Simulation summary

potassium platinum oxide K2PtO2 in Immm, no. 71; strained cells' stresses (r2SCAN); longitudinal elastic modulus (AMSET input): 89 GPa
HgCd4Ga2Se8 in I-4m2, temperature: 600, bands: hse06, carriers: electrons, doping: 19; strained cells' stresses (r2SCAN+rVV10); longitudinal elastic modulus (AMSET input): 67 GPa
sodium gold antimonide Na2AuSb in Cmcm, no. 63; strained cells' stresses (r2SCAN); longitudinal elastic modulus (AMSET input): 48 GPa
Sb2TeSe2 in R3m, no. 160; strained cells' stresses (r2SCAN+rVV10); longitudinal elastic modulus (AMSET input): 62 GPa
ZnGa2GeN4 in Pmn21, no. 31, temperature: 600, bands: hse06, carriers: holes, doping: 19; strained cells' stresses (r2SCAN); longitudinal elastic modulus (AMSET input): 337 GPa
Rb2Zn3SiAs4 in C222, no. 21; strained cells' stresses (r2SCAN+rVV10); longitudinal elastic modulus (AMSET input): 63 GPa
YSc2N3 in P-3m1; strained cells' stresses (r2SCAN); longitudinal elastic modulus (AMSET input): 391 GPa
zinc beryllium oxide ZnBeO2 in I-42d, no. 122; strained cells' stresses (r2SCAN); longitudinal elastic modulus (AMSET input): 301 GPa
ilmenite CdSnO3 in R-3; strained cells' stresses (r2SCAN); longitudinal elastic modulus (AMSET input): 218 GPa
magnesium zinc selenide Mg4ZnSe5 in P21, no. 4, temperature: 900, bands: hse06, carriers: electrons, doping: 19; strained cells' stresses (r2SCAN+rVV10); longitudinal elastic modulus (AMSET input): 78 GPa
CsTeSe3 in P21/c, no. 14; strained cells' stresses (r2SCAN+rVV10); longitudinal elastic modulus (AMSET input): 30 GPa
TiGeO3 in R-3, no. 148; strained cells' stresses (r2SCAN+rVV10); longitudinal elastic modulus (AMSET input): 88 GPa
silver zinc gallium oxide AgZn2GaO4 in I-42m, no. 121; strained cells' stresses (r2SCAN); longitudinal elastic modulus (AMSET input): 172 GPa
zinc-blende cadmium monosulfide; strained cells' stresses (r2SCAN+rVV10); longitudinal elastic modulus (AMSET input): 84 GPa
LaPN2 in C2/c, no. 15; strained cells' stresses (r2SCAN); longitudinal elastic modulus (AMSET input): 124 GPa
chalcopyrite copper thiogallate; strained cells' stresses (r2SCAN); longitudinal elastic modulus (AMSET input): 139 GPa
MoTeS in P-3m1, no. 164; strained cells' stresses (r2SCAN+rVV10); longitudinal elastic modulus (AMSET input): 74 GPa
gallium aluminum nitride Ga2AlN3 in Cmc21, no. 36, temperature: 600, bands: hse06, carriers: holes, doping: 19; strained cells' stresses (r2SCAN); longitudinal elastic modulus (AMSET input): 362 GPa
indium selenide InSe3 in P1, no. 1; strained cells' stresses (r2SCAN+rVV10); longitudinal elastic modulus (AMSET input): 33 GPa
ScSb3Te6 in R-3m, no. 166, temperature: 900, carriers: electrons, doping: 19; strained cells' stresses (r2SCAN+rVV10); longitudinal elastic modulus (AMSET input): 55 GPa
ε-silver vanadium oxide in C2/m, no. 12; strained cells' stresses (r2SCAN); longitudinal elastic modulus (AMSET input): 136 GPa
silver magnesium tin selenide Ag2MgSnSe4 in P-42m, no. 111; strained cells' stresses (r2SCAN); longitudinal elastic modulus (AMSET input): 67 GPa
cadmium zinc sulfide CdZn3S4 in I-42m, no. 121, temperature: 900, bands: hse06, carriers: holes, doping: 19; strained cells' stresses (r2SCAN+rVV10); longitudinal elastic modulus (AMSET input): 115 GPa
ScNbO2(SeO3)2 in P21/c; strained cells' stresses (r2SCAN); longitudinal elastic modulus (AMSET input): 74 GPa